First-principles data

PET-OMat-S (machine-learned potential) run on monoclinic Li4YSc3Te8 in C2/m finished: B_0 = 42 GPa
r²SCAN run on tetragonal HfCoGe2 in P4/nmm finished: B_0 = 144 GPa
r²SCAN run on tetragonal AlB4N5 in I-4 finished: B_0 = 338 GPa
GGA-PBEsol run on cubic FeCo4Pt in F-43m finished: B_0 = 229 GPa
SevenNet-l3i5 (machine-learned potential) run on BaCoSn3 in I4mm finished: B_0 = 59 GPa
PET-OMat-S+D3(BJ) (machine-learned potential) run on trigonal ZrSn2S6 in P-31m, P-31m order with 33% unlike pairs finished: B_0 = 41 GPa
rev-vdW-DF2 run on PO2 in P21/c finished: B_0 = 32 GPa
PET-OMat-S (machine-learned potential) run on Mn3Co2Pt3Ni4 in P2/m finished: B_0 = 188 GPa
r²SCAN run on tetragonal Sc5Sb4S in I4/m finished: B_0 = 74 GPa
GGA-PBEsol run on MgZn2O3 in P-3m1 finished: B_0 = 178 GPa
HSE run on Sc2Cu2Al2InSn in Cmmm finished: B_0 = 86 GPa
PET-OMAD-S (machine-learned potential) run on Ga2Al5As4Bi3 in R3m finished: B_0 = 52 GPa
SevenNet-l3i5 (machine-learned potential) run on tetragonal YGaPbSi in P4/mmm finished: B_0 = 59 GPa
r²SCAN run on trigonal Cs2AgCoCl6 in P-3m1 finished: B_0 = 11 GPa
DFT-LDA run on rhombohedral SnPbAs2 in R3m, on the lattice of SnSbAs2 finished: B_0 = 50 GPa
PET-MAD-S 1.6 (machine-learned potential) run on trigonal InAlWO6 in P-31c finished: B_0 = 181 GPa
MACE-MPA-0 (machine-learned potential) run on tetragonal NiPt5Zn4 in P4/mmm finished: B_0 = 179 GPa
r²SCAN run on ScMnGe in P4/nmm (remark: doubtful) finished: B_0 = 92 GPa
GGA-PBEsol run on hexagonal NbRu3 in P63/mmc finished: B_0 = 294 GPa
GGA-PBEsol run on hexagonal manganese silicon nitride in P63/mmc (remark: not the ground state) finished: B_0 = 200 GPa
PET-OMat-S (machine-learned potential) run on CeCu2P2 in I4/mmm finished: B_0 = 100 GPa
MACE-MPA-0 (machine-learned potential) run on orthorhombic BaMg5Hg2 in Immm finished: B_0 = 33 GPa
r²SCAN run on orthorhombic zirconium(IV) nitride in Pnma finished: B_0 = 206 GPa; vs experiment: Zr3N4 (cubic (c-Zr3N4), I-43d): bulk modulus 219 GPa
MACE-MPA-0 (machine-learned potential) run on monoclinic CaIr2In2 in P21/m finished: B_0 = 82 GPa